First-principles data

anti-Ruddlesden–Popper Ca4As2O in I4/mmm, (100) surface, 4.5 Å film; r²SCAN+rVV10; γ_surf 0.91 J/m2
(11-20) AgCd surface in P-6m2, d_slab = 10.5 Å; DFT-PBEsol; γ_surf 0.89 J/m2